DFT results

With r²SCAN, we obtain for Sc<sub>2</sub>NiAl in P4/mmm a plasma frequency of 3.76 eV, a rms Fermi velocity of 4.12 ×10⁵ m/s, a resistivity times mean free path of 15.6 ×10⁻¹⁶ Ω m², a lowest plasma frequency of 2.16 eV, a highest plasma frequency of 4.34 eV and a resistivity times mean free path along best axis of 12.2 ×10⁻¹⁶ Ω m².

Calculations on V<sub>2</sub>Fe<sub>3</sub>Pt<sub>4</sub> in C2/m with r²SCAN yield a plasma frequency of 3.48 eV, a rms Fermi velocity of 3.58 ×10⁵ m/s, a resistivity times mean free path of 15.7 ×10⁻¹⁶ Ω m², a lowest plasma frequency of 3.19 eV, a highest plasma frequency of 3.94 eV and a resistivity times mean free path along best axis of 12.0 ×10⁻¹⁶ Ω m².

Calculations on BaGa2As in Cm with r2SCAN+rVV10 yield a plasma frequency of 1.28 eV, a rms Fermi velocity of 4.80 ×10⁵ m/s, a resistivity times mean free path of 150 ×10⁻¹⁶ Ω m², a lowest plasma frequency of 0.88 eV, a highest plasma frequency of 1.46 eV and a resistivity times mean free path along best axis of 119 ×10⁻¹⁶ Ω m².

Calculations on V<sub>14</sub>MoAl in P4/mmm with r²SCAN yield a plasma frequency of 4.73 eV, a rms Fermi velocity of 2.89 ×10⁵ m/s, a resistivity times mean free path of 6.67 ×10⁻¹⁶ Ω m², a lowest plasma frequency of 4.67 eV, a highest plasma frequency of 4.84 eV and a resistivity times mean free path along best axis of 6.34 ×10⁻¹⁶ Ω m².

Calculations on Sc<sub>2</sub>Pd<sub>9</sub>Zn in P4/mmm with r²SCAN yield a plasma frequency of 4.00 eV, a rms Fermi velocity of 3.50 ×10⁵ m/s, a resistivity times mean free path of 12.7 ×10⁻¹⁶ Ω m², a lowest plasma frequency of 2.89 eV, a highest plasma frequency of 4.45 eV and a resistivity times mean free path along best axis of 10.7 ×10⁻¹⁶ Ω m².

Calculations on NiPt2Cu4 in P1 with r²SCAN yield a plasma frequency of 3.14 eV, a rms Fermi velocity of 2.83 ×10⁵ m/s, a resistivity times mean free path of 18.1 ×10⁻¹⁶ Ω m², a lowest plasma frequency of 2.87 eV, a highest plasma frequency of 3.39 eV and a resistivity times mean free path along best axis of 15.0 ×10⁻¹⁶ Ω m².

With r2SCAN+rVV10, we obtain for Cs2CeThSe4 in P2/m a plasma frequency of 1.54 eV, a rms Fermi velocity of 2.03 ×10⁵ m/s, a resistivity times mean free path of 46.1 ×10⁻¹⁶ Ω m², a lowest plasma frequency of 1.10 eV, a highest plasma frequency of 1.79 eV and a resistivity times mean free path along best axis of 34.3 ×10⁻¹⁶ Ω m².

Calculations on CsAgCl<sub>3</sub> in I4/mmm with r2SCAN+rVV10 yield a plasma frequency of 2.20 eV, a rms Fermi velocity of 5.39 ×10⁵ m/s, a resistivity times mean free path of 57.5 ×10⁻¹⁶ Ω m², a lowest plasma frequency of 1.70 eV, a highest plasma frequency of 2.41 eV and a resistivity times mean free path along best axis of 46.9 ×10⁻¹⁶ Ω m².

Calculations on La<sub>2</sub>Ag in I4/mcm with r²SCAN yield a plasma frequency of 3.35 eV, a rms Fermi velocity of 3.45 ×10⁵ m/s, a resistivity times mean free path of 16.0 ×10⁻¹⁶ Ω m², a lowest plasma frequency of 3.08 eV, a highest plasma frequency of 3.84 eV and a resistivity times mean free path along best axis of 12.1 ×10⁻¹⁶ Ω m².

Calculations on NaAg2 in Fd-3m with r²SCAN yield a plasma frequency of 6.17 eV, a rms Fermi velocity of 10.6 ×10⁵ m/s and a resistivity times mean free path of 13.8 ×10⁻¹⁶ Ω m².

Calculations on ScHfRhCu in F-43m with r²SCAN yield a plasma frequency of 5.04 eV, a rms Fermi velocity of 5.10 ×10⁵ m/s and a resistivity times mean free path of 10.3 ×10⁻¹⁶ Ω m².

Calculations on TaNiSe3 in Ama2 with r2SCAN+rVV10 yield a plasma frequency of 2.06 eV, a rms Fermi velocity of 2.74 ×10⁵ m/s, a resistivity times mean free path of 33.5 ×10⁻¹⁶ Ω m², a lowest plasma frequency of 1.09 eV, a highest plasma frequency of 2.88 eV and a resistivity times mean free path along best axis of 18.5 ×10⁻¹⁶ Ω m².

Calculations on VRhPt in Cmcm with r²SCAN yield a plasma frequency of 4.74 eV, a rms Fermi velocity of 3.92 ×10⁵ m/s, a resistivity times mean free path of 8.99 ×10⁻¹⁶ Ω m², a lowest plasma frequency of 2.90 eV, a highest plasma frequency of 6.36 eV and a resistivity times mean free path along best axis of 5.17 ×10⁻¹⁶ Ω m².

Calculations on Cu3S2 in Cm with r²SCAN yield a plasma frequency of 3.36 eV, a rms Fermi velocity of 3.78 ×10⁵ m/s, a resistivity times mean free path of 16.9 ×10⁻¹⁶ Ω m², a lowest plasma frequency of 2.55 eV, a highest plasma frequency of 4.02 eV and a resistivity times mean free path along best axis of 12.0 ×10⁻¹⁶ Ω m².

Calculations on Sr<sub>2</sub>Mg<sub>12</sub>Au<sub>7</sub> in P-6 with r²SCAN yield a plasma frequency of 4.33 eV, a rms Fermi velocity of 6.02 ×10⁵ m/s, a resistivity times mean free path of 17.3 ×10⁻¹⁶ Ω m², a lowest plasma frequency of 3.87 eV, a highest plasma frequency of 5.13 eV and a resistivity times mean free path along best axis of 12.3 ×10⁻¹⁶ Ω m².

With r²SCAN, we obtain for Fe<sub>4</sub>Ir<sub>2</sub>GaSi in P-4m2 a plasma frequency of 4.83 eV, a rms Fermi velocity of 4.62 ×10⁵ m/s, a resistivity times mean free path of 11.5 ×10⁻¹⁶ Ω m², a lowest plasma frequency of 4.75 eV, a highest plasma frequency of 4.87 eV and a resistivity times mean free path along best axis of 11.2 ×10⁻¹⁶ Ω m².